Ge4 Sn3 in Cm, neutral vacancy on the germanium sublattice (site 3 of 8), 42-atom simulation cell, Ge-rich chemical potentials | MACE-MPA-0 (machine-learned potential) | formation energy E_f: 1.0 eV
MgTiF6 (magnesium hexafluorotitanate) in R-3, zirconium replacing titanium, substituted fraction x = 1/4 | PET-OMat-S (machine-learned potential) | energy of substitution: -1.7 eV
(001)-oriented ordered Sn0.5Ge0.5 surface in Pmma, 12.3 Å slab, dangling bonds saturated with H | optPBE-vdW (remark: doubtful: it includes the strain energy of another functional's geometry) | surface energy γ relative to the bulk crystal and gas-phase H2: 0.976 J/m^2
(010)-oriented Ba1 In4 Sb2 surface in C2/m, 5.1 Å thin film | DFT (PBEsol) | N(E) within ~0.2 eV of EF: 0.503 states/eV per atom
Al1 Pt2 in Fm-3m | r2SCAN meta-GGA | N(E) within ~0.4 eV of EF: 0.282 states/eV per atom
Ti4 Zn1 in I4/mmm, neutral titanium antisite on the zinc site, 25-atom simulation cell, Ti-rich chemical potentials | PET-MAD-S 1.6 (machine-learned potential) (remark: doubtful: it relaxed to a cell whose proportions differ from the given one's by over 8%) | formation energy E_f: 0.7 eV
stannite copper zinc germanium sulfide in I-42m, tungsten replacing germanium, substituted fraction x = 1/4 | r2SCAN meta-GGA (remark: doubtful: differences from other cells or methods may come from unequal k-meshes, smearings or other settings) | highest spin moment of any atom: 1.095 Bohr magnetons
Al2 Ga6 N5 P3 in Pm, neutral vacancy on the gallium sublattice (site 6 of 6), supercell size: 32 atoms, reference: pure elements | MACE-MPA-0 (machine-learned potential) | formation energy E_f: 2.2 eV
Cu4 Ni2 Sb7 Sn1 in Pm | SOGGA11 | N(E) within ~0.4 eV of EF: 0.445 states/eV per atom
ordered Zn0.25Hg0.75S0.5Se0.5 in C2 | r2SCAN meta-GGA (remark: doubtful: it includes the strain energy of another functional's geometry) | E_form: -0.4 eV atom⁻¹
CaRu2BSnSi in P4mm | BEEF-vdW (remark: doubtful: it includes the strain energy of another functional's geometry) | formation energy referenced to the P4/mmm phases of CaRu2BSi2 and CaRu2BSn2: -31.21 meV/atom
(10-10)-oriented In3 Rh2 Sc3 surface in P-62m, 6.4 Å thin film | DFT-LDA (remark: doubtful: it includes the strain energy of another functional's geometry) | specific surface energy: 1.9 J/m^2
Cd2 Hf3 Mg1 N6 in P31m | r2SCAN meta-GGA | E_form: -1.2 eV atom⁻¹
Cs2 Se1 Te2 in Cmc2_1 | DFT (PBEsol) | atomic volume: 41 A^3/atom
ZrNiCuSi2 in I-4m2 | DFT (PBEsol) | incompressibility: 174 GPa
(11-20)-oriented As1 Ba1 Sb1 surface in P3m1, 12.0 Å thin film | r2SCAN meta-GGA | vacuum work function: 3.2 eV